Formula & Case & Theory & Remark & C_Q (e²qQ/h) of ⁷¹Ga [MHz] \\
\hline
a-InGaZnO (In:Ga:Zn = 1:2:1) & Ga atom (bonded to 4 O; 2.95 Å from the defect) at interstitial H (charge +1; as a hydroxyl; nearest metals Ga at 2.5 Å, In at 2.7 Å, Zn at 2.7 Å, In at 2.9 Å and Ga at 2.9 Å) & HSE06 on r²SCAN geometries & such values missed their lab check; a learned potential made the glass & 14.0 \\
amorphous In-Ga-Zn oxide (In:Ga:Zn = 1:4:1) & Ga atom (bonded to 5 O; 2.38 Å from the defect) at interstitial H (charge -1; as a hydroxyl; nearest metals Ga at 2.4 Å, Ga at 2.4 Å, Ga at 2.4 Å, Ga at 2.5 Å and Ga at 2.8 Å) & LAK on r²SCAN geometries & such values missed their lab check; a learned potential made the glass; it may ionize in a larger cell; metals trap two of the electrons, and in HSE06 such forms are almost never as stable as charge +1 & 21.1 \\
amorphous In-Ga-O with In:Ga = 1:5 & Ga atom (bonded to 5 O at 1.83 to 2.04 Å), quenched structure 2, no defects & r²SCAN with semicore states & such values missed their lab check; a learned potential made the glass & -19.1 \\
non-crystalline InGaZnO$_{4}$ & Ga atom (bonded to 4 O; 3.90 Å from the defect) at an O vacancy (charge 0; the missing O was bonded to 1 In and 2 Zn; nearest metals Zn at 1.9 Å, In at 1.9 Å, Zn at 2.3 Å, Ga at 2.8 Å and Ga at 3.0 Å) & HSE06 on r²SCAN geometries & such values missed their lab check; a learned potential made the glass & 11.8 \\